BEEF-vdW run on Al2Ag4La (space group I4/mmm, no. 139) finished: density of states within about 0.2 eV of the Fermi level = 0.442 states/eV per atom